DFT results

- tetragonal ordered CaGa0.5Al0.5 (P4/mmm, no. 123): DFT (r2SCAN) ratio of absorption cross-section to particle volume for a small sphere suspended in water at wavelengths of 400 to 700 nm 21 μm²/μm³, ratio of absorption cross-section to particle volume for a small sphere suspended in water at wavelengths of 700 to 1350 nm 6.9 μm²/μm³
- monoclinic RhZn4Ga (C2/c, no. 15): DFT (r2SCAN) intraband plasma frequency 3.66 eV, square root of the mean-square Fermi velocity 5.90 ×10⁵ m/s, ρλ 23.5 ×10⁻¹⁶ Ω m², minimum plasma frequency 3.51 eV, largest principal value of ωp 3.87 eV, resistivity–mean free path product along the best axis 21.9 ×10⁻¹⁶ Ω m²